Calculations on Cd6S4SeTe [P3m1] with Stillinger-Weber (force field) yield a single-crystal elastic constant C44 of 31.71 GPa, a Poisson's ratio from the Hill-averaged bulk and shear moduli of 0.251, a longitudinal sound velocity v_l (polycrystalline) of 4.413 km/s, an isotropic aggregate V_S of 2.546 km/s and a Debye temperature (elastic) of 281.7 K.
With PET-OMat-S (machine-learned potential), we obtain for In5N3As2 [R-3m] a single-crystal elastic constant C44 of 48.15 GPa, a Poisson's ratio from the Hill-averaged bulk and shear moduli of 0.344, a longitudinal sound velocity v_l (polycrystalline) of 4.350 km/s, an isotropic aggregate V_S of 2.121 km/s and a Debye temperature (elastic) of 275.6 K.
With MACE-MPA-0 (machine-learned potential), we obtain for molybdenum nickel arsenide (MoNiAs) [P-62m] a single-crystal elastic constant C44 of 75.31 GPa, a Poisson's ratio from the Hill-averaged bulk and shear moduli of 0.373, a longitudinal sound velocity v_l (polycrystalline) of 5.924 km/s, an isotropic aggregate V_S of 2.666 km/s and a Debye temperature (elastic) of 376.8 K.
With EAM (force field), we obtain for Ag2Pt5Cu intermetallic [I4/mmm] a single-crystal elastic constant C44 of 94.42 GPa, a Poisson's ratio from the Hill-averaged bulk and shear moduli of 0.369, a longitudinal sound velocity v_l (polycrystalline) of 4.342 km/s, an isotropic aggregate V_S of 1.979 km/s and a Debye temperature (elastic) of 271.7 K.
Calculations on MgTiAuZn intermetallic [F-43m] with HSE06 yield a single-crystal elastic constant C44 of 73.00 GPa, a Poisson's ratio from the Hill-averaged bulk and shear moduli of 0.314, a longitudinal sound velocity v_l (polycrystalline) of 4.500 km/s, an isotropic aggregate V_S of 2.341 km/s and a Debye temperature (elastic) of 305.8 K.
Calculations on B2Al2P3As [P3m1] with PET-OMat-S (machine-learned potential) yield a single-crystal elastic constant C44 of 60.55 GPa, a Poisson's ratio from the Hill-averaged bulk and shear moduli of 0.220, an empirically predicted hardness H_V of 10.37 GPa, a longitudinal sound velocity v_l (polycrystalline) of 7.971 km/s, an isotropic aggregate V_S of 4.777 km/s and a Debye temperature (elastic) of 614.4 K.
With MACE-MPA-0+D3(BJ) (machine-learned potential), we obtain for ScY3Ga2N6 [P3m1] a single-crystal elastic constant C44 of 52.98 GPa, a Poisson's ratio from the Hill-averaged bulk and shear moduli of 0.352, a longitudinal sound velocity v_l (polycrystalline) of 5.655 km/s, an isotropic aggregate V_S of 2.701 km/s and a Debye temperature (elastic) of 365.1 K.
Calculations on cadmium manganese selenide (Cd2MnSe3) [P63mc] with PBEsol (remark: not the ground state) yield a single-crystal elastic constant C44 of 12.09 GPa, a largest local magnetic moment (spin contribution) of 4.323 μB, a Poisson's ratio from the Hill-averaged bulk and shear moduli of 0.379, a longitudinal sound velocity v_l (polycrystalline) of 3.671 km/s, an isotropic aggregate V_S of 1.623 km/s and a Debye temperature (elastic) of 182.1 K.
With MACE-MPA-0 (machine-learned potential), we obtain for magnesium tungsten aluminum carbide (MgW4AlC2) [P-6m2] a single-crystal elastic constant C44 of 74.95 GPa, a Poisson's ratio from the Hill-averaged bulk and shear moduli of 0.307, a longitudinal sound velocity v_l (polycrystalline) of 4.402 km/s, an isotropic aggregate V_S of 2.321 km/s and a Debye temperature (elastic) of 322.6 K.
With PET-OMAD-S (machine-learned potential), we obtain for In2SeS [R3m] a single-crystal elastic constant C44 of 18.92 GPa, a Poisson's ratio from the Hill-averaged bulk and shear moduli of 0.291, a longitudinal sound velocity v_l (polycrystalline) of 3.528 km/s, an isotropic aggregate V_S of 1.914 km/s and a Debye temperature (elastic) of 219.9 K.
Calculations on sodium barium tin oxide (Na2BaSnO4) [I-42m] with MACE-MPA-0+D3(BJ) (machine-learned potential) yield a single-crystal elastic constant C44 of 23.27 GPa, a largest normal-mode wavenumber at the simulation cell's Brillouin-zone center of 601.6 cm^-1, a Poisson's ratio from the Hill-averaged bulk and shear moduli of 0.332, a longitudinal sound velocity v_l (polycrystalline) of 4.421 km/s, an isotropic aggregate V_S of 2.218 km/s and a Debye temperature (elastic) of 292.6 K.
With MACE-MPA-0 (machine-learned potential), we obtain for calcium ruthenium copper silicide (CaRuCuSi2) [I-4m2] a single-crystal elastic constant C44 of 63.33 GPa, a Poisson's ratio from the Hill-averaged bulk and shear moduli of 0.297, a longitudinal sound velocity v_l (polycrystalline) of 5.787 km/s, an isotropic aggregate V_S of 3.108 km/s and a Debye temperature (elastic) of 404.6 K.